First-principles data

At the DFT-r2SCAN level, La_Ba in Ba2RuN2 (space group I4/mmm) (on 1 of 10 sublattice sites) shows a substitutional energy of -0.75 eV. According to DFT-HSE06, Zr substituting for Ti (next to 4 Pt, 4 Ti and 4 Zn) in Ti3Pt2Zn (space group Pmma) (1 in 12) (remark: doubtful) has a substitutional energy of 0.27 eV. According to DFT-HSE06, In_Zr (15-fold site) in Mn5Si3-type Zr5Si3 (space group P6_3/mcm) (on 1 of 20 sublattice sites) has a substitutional energy of 2.09 eV. According to PET-OMat-S (machine-learned potential), Zn_Al in MgTi2Ir2Co2Al (space group P-4m2) (on 1 of 4 sublattice sites) has a substitutional energy of 1.13 eV.